DFT results

amorphous HfO2-La2O3-MgO (molar ratio 58.7:19.8:21.6) was studied in r2SCAN with HSE06's shift (remark: a learned potential made the glass), where its theoretical Tauc gap equals 5.495 eV and its refractive index at 633 nm equals 2.026.